DFT results

When magnesium and hafnium co-doped zinc blende AlN, 4.17 at.% Mg and 4.17 at.% Hf on the cation sublattice (cell and ions relaxed to zero stress, single Al44Mg2Hf2N48 SQS cell) is calculated with PBEsol (remark: not checked against measurements), the total energy relative to the wurtzite structure is 61.1 meV per formula unit.
We ran r2SCAN on the I2 stacking fault on (0001) in ZnO (P63mc) (remark: this method missed its lab check) and found that its planar fault energy is 68.4 mJ/m² and its unrelaxed fault energy is 69.1 mJ/m².
We ran DD-r2SCAN on Na on Ga's site in wurtzite GaN (P63mc) (net spin 1 μB at charge -1 and 0 μB at charge -2) (remark: from an extrapolated curve; such barriers missed their lab check, and real ones can be far lower) and found that its classical hole-capture energy barrier from the crossing of the configuration-coordinate curves, initial charge -2 is 0.62 eV.
When an Al–Si defect pair (AlSi–SiN) in β-silicon nitride (P6_3/m) (charge +2, on the N site with 3 Si at 1.73 Å, atom: N with 2 Si at 1.72 to 1.73 Å and 1 Al at 1.81 Å, 1.8 Å from the defect) is calculated with PBEsol ΔSCF on r2SCAN geometries (remark: such values missed their lab check), the N 1s core-level shift relative to the same site in the perfect crystal is 0.58 eV and the N 1s core-level binding energy shift relative to the average over N sites in the perfect crystal is 0.67 eV.